Calculated properties

When Zr3InN (Cmcm) is calculated with r²SCAN, the mean Bader charge on zirconium atoms is 1.20 e, the mean Bader charge on indium atoms is -1.60 e and the mean Bader charge on nitrogen atoms is -1.99 e.